Computed values

At the r2SCAN+rVV10 level, the etch step Br2(g) → Br (on 1 Hf) + Br (on 2 Hf and 1 O) (Br2 breaking its Br-Br bond) on pristine amorphous HfO2 surface (simulation cell with a 1.19 nm² cross-section parallel to the surface) (remark: one patch of a glass that a learned potential made) shows a Br-Br interatomic distance at the saddle point, a bond the reaction breaks of 3.21 Å and an ω_imag at the TS, lower bound on its absolute value of 66 cm⁻¹. According to r2SCAN+rVV10, the etch step Br2(g) → Br (near the surface, with no covalent bond to it) + Br (on its neighbour Si), with none of the surface's bonds parted, where Br isn't free, but shares its unpaired electron with Br, 2.9 Å away (the first reaction of Br2 near the Si-Si back bond of (*Si)2(*SiBr)SiBr) on (2×1)-reconstructed Si(100) carrying one Br on every dimer atom (simulation cell with a 1.18 nm² cross-section parallel to the surface) (remark: a structure isn't fully relaxed; the saddle may be that of another motion) has a Br-Br interatomic distance at the saddle point, a bond the reaction breaks of 3.44 Å and an ω_imag at the TS, lower bound on its absolute value of 47 cm⁻¹. According to r2SCAN+rVV10, the etch step Br2(g) → Br (on 1 Mg) + Br (on 1 O) (Br2 breaking its Br-Br bond) on bare (100) surface of MgO (computational cell spanning 1.41 nm² in the surface plane) has a scissile Br–Br bond length in the transition-state geometry of 3.69 Å. At the r2SCAN+rVV10 level, the etch step Br2(g) → Br (on 1 O) + Br (on 1 Ti) (Br2 breaking its Br-Br bond) on bare (101) surface of anatase TiO2 (computational cell spanning 1.16 nm² in the surface plane) shows a scissile Br–Br bond length in the transition-state geometry of 3.06 Å.